crystal	symmetry	case	functional	remark	formation energy E$_{f}$ [eV]
SrMg$_{11}$Ni	C2/m	neutral missing nickel atom, pure-element reservoirs, 52-atom supercell	r²SCAN+rVV10	doubtful: it includes the strain energy of another functional's geometry	0.74
Nb$_{13}$Au$_{3}$	Pmmm	neutral missing gold atom (site 1 of 2), supercell size: 32 atoms, chemical potential limit: Nb-rich	LDA	doubtful: it includes the strain energy of another functional's geometry	3.65
MnCo$_{2}$Si	P4/mmm	neutral missing silicon atom, pure-element reservoirs, 32-atom supercell	PBEsol	-	3.29
ordered Cd$_{0.875}$Hg$_{0.125}$S	P3m1	neutral antisite mercury on the cadmium sublattice (site 7 of 7), pure-element reservoirs, 48-atom supercell	HSE06	doubtful: it includes the strain energy of another functional's geometry	1.09
YSc$_{2}$S$_{3}$	P$\bar{3}$m1	neutral interstitial hydrogen atom, pure-element reservoirs, 24-atom supercell	HSE06	doubtful: it includes the strain energy of another functional's geometry	0.23
Co2ZnSn4	R-3m	neutral Zn-on-Sn antisite (9-fold site), 28-atom cell, from the pure elements	PBEsol	-	0.73
MgSc$_{3}$O	Pm$\bar{3}$m	neutral antisite magnesium on the scandium sublattice, pure-element reservoirs, 40-atom supercell	r2SCAN	-	0.99
AgCu$_{19}$	P$\bar{1}$	neutral missing copper atom (site 9 of 10), supercell size: 40 atoms, chemical potential limit: Ag-rich	SOGGA11	doubtful: it includes the strain energy of another functional's geometry	0.56
RuGa	P4/mmm	neutral missing ruthenium atom, -1.5% biaxial (001) strain, 32-atom supercell, Ga-rich conditions	LAK	doubtful: it includes the strain energy of another functional's geometry	-0.36
rubidium hexafluorobismuthate	R$\bar{3}$	neutral interstitial oxygen atom, pure-element reservoirs, 24-atom supercell	LDA	doubtful: it includes the strain energy of another functional's geometry	1.60
CaTaGe	P4/nmm	neutral missing tantalum atom, pure-element reservoirs, 24-atom supercell	BEEF-vdW	doubtful: it includes the strain energy of another functional's geometry	2.53
lithium hexafluoroplumbate	R3	neutral missing fluorine atom (site 2 of 2), pure-element reservoirs, 36-atom supercell	SevenNet-0 (machine-learned potential)	-	2.00
Cd$_{2}$Zn$_{5}$S$_{6}$Se	R3m	neutral antisite selenium on the zinc sublattice (site 1 of 5), pure-element reservoirs, 42-atom supercell	PET-OMat-S+D3(BJ) (machine-learned potential)	-	3.34
MnCoP6	C2/m	neutral P-on-Co antisite, 32-atom cell, from the pure elements	r2SCAN	-	2.34
Pd2ZnIn	Fm-3m	neutral Pd vacancy, 32-atom cell, from the pure elements	PBEsol	-	0.98
Sc$_{4}$IrCo$_{2}$	R$\bar{3}$m	neutral antisite cobalt on the iridium sublattice, pure-element reservoirs, 28-atom supercell	r²SCAN+rVV10	-	1.84
InGeGaTe$_{3}$	P3m1	neutral missing tellurium atom (next to 3 Ga and 3 Ge), pure-element reservoirs, 24-atom supercell	LDA	doubtful: it includes the strain energy of another functional's geometry	1.82
K$_{2}$AuSb	Cmcm	neutral missing antimony atom, pure-element reservoirs, 32-atom supercell	r2SCAN	doubtful	2.93
ordered Hf$_{0.25}$Zr$_{0.75}$Bi	Pmmn	neutral antisite hafnium on the zirconium sublattice (next to 6 Bi, 2 Hf and 2 Zr), pure-element reservoirs, 32-atom supercell	HSE06	doubtful: it includes the strain energy of another functional's geometry	0.43
Hf2NiSi3	Fmmm	neutral Si-on-Ni antisite, 36-atom cell, from the pure elements	HSE06	doubtful: it includes the strain energy of another functional's geometry	3.70
TiNbMo$_{2}$Al$_{12}$	I4/mmm	neutral antisite niobium on the aluminum sublattice (next to 8 Al, 2 Mo, 1 Nb and 1 Ti), pure-element reservoirs, 32-atom supercell	PBEsol	-	1.52
Mg$_{2}$CrMn$_{3}$S$_{8}$	R$\bar{3}$m	neutral antisite chromium on the magnesium sublattice, pure-element reservoirs, 28-atom supercell	r2SCAN	doubtful: it includes the strain energy of another functional's geometry	0.78
Rb$_{2}$CdSn	Cmcm	neutral missing cadmium atom, pure-element reservoirs, 32-atom supercell	PBEsol	-	1.35
TaRuSi	Pnma	neutral antisite ruthenium on the tantalum sublattice, pure-element reservoirs, 24-atom supercell	r2SCAN	-	0.84
ordered Hg$_{0.25}$Zn$_{0.75}$S	Pm	neutral missing sulfur atom (site 4 of 4), pure-element reservoirs, 32-atom supercell	r²SCAN+rVV10	-	1.55
MoSSe	Pmma	neutral missing selenium atom, pure-element reservoirs, 24-atom supercell	HSE06+D3(BJ)	doubtful: it includes the strain energy of another functional's geometry	3.75
InGa3AsSb3	Pmm2	neutral Ga vacancy (site 2 of 3), 32-atom cell, from the pure elements	PET-OMat-S (machine-learned potential)	-	1.84
MnFeB2	Amm2	neutral Fe-on-Mn antisite, 24-atom cell, from the pure elements	PBEsol	-	0.15
La3ScSn12	P4/mmm	neutral Sn vacancy (site 5 of 5), 32-atom cell, from the pure elements	AM05	doubtful: it includes the strain energy of another functional's geometry	0.82
SnSi$_{2}$As$_{4}$	P$\bar{4}$2m	neutral missing arsenic atom, pure-element reservoirs, 28-atom supercell	HSE06	doubtful: it includes the strain energy of another functional's geometry	1.74
In$_{6}$N$_{3}$PAs$_{2}$	Cm	neutral missing indium atom (site 6 of 6), pure-element reservoirs, 36-atom supercell	r²SCAN+D3(BJ)-ATM	-	2.86
Mn$_{3}$Co$_{4}$Pt	P4mm	neutral missing platinum atom, pure-element reservoirs, 32-atom supercell	PET-OMat-S (machine-learned potential)	-	2.44